Computed values

cyclo[CH(SiCl3)CHCHCHCH] adsorbed on Si-terminated NiSi2(111)
functional: detailed balance with unit sticking on rev-vdW-DF2
remark: this method missed its lab check on binding energies
log10 of the desorption rate constant in s⁻¹ (200 °C): 3.9
log10 of the desorption rate constant in s⁻¹ (300 °C): 6.6
log10 of the desorption rate constant in s⁻¹ (400 °C): 8.4

neon–lanthanum neutral-atom pair in isolation, classical trajectories on the repulsive branch of the lowest potential curve found, at the stated c.m. energy
functional: scalar-relativistic PBE0
remark: not checked against measurements
momentum-transfer cross section (at 100 eV): 3.49 Å²
momentum-transfer cross section (at 300 eV): 2.09 Å²
momentum-transfer cross section (at 1000 eV): 1.06 Å²
momentum-transfer cross section (at 3000 eV): 0.497 Å²